First-principles data

When α-PtTi is calculated with SG4, the reflectance (589 nm) is 49.34 %, the RI at 589 nm is 3.360, the optical constant k at λ = 589 nm is 2.743, the RI at 193 nm is 1.564 and the optical constant k at λ = 193 nm is 2.424.
When YCoIn in C2/m is calculated with PET-OMat-S (machine-learned potential), the volume is 21.0 Å³ per atom.
When Sr2BiI in R-3m (P2/m order with 50% unlike pairs) is calculated with r²SCAN, the a is 4.890 Å, the unit cell dimension c is 24.05 Å, the theoretical density is 5.132 g cm⁻³ and the mean nearest-neighbour distance is 3.384 Å.
We ran r²SCAN on PtNi2Ga in I-4m2 and found that its heat of formation is -0.36 eV per atom.